Simulation summary

compound  symmetry  theory  absorptive part of the interband relative permittivity at 0.5 eV  absorptive part of the interband relative permittivity at 0.75 eV  absorptive part of the interband relative permittivity at 1 eV  absorptive part of the interband relative permittivity at 1.25 eV  absorptive part of the interband relative permittivity at 1.5 eV  absorptive part of the interband relative permittivity at 2 eV
BaNiAl4  Pmma  DFT-r2SCAN  38  34  27  29  28  21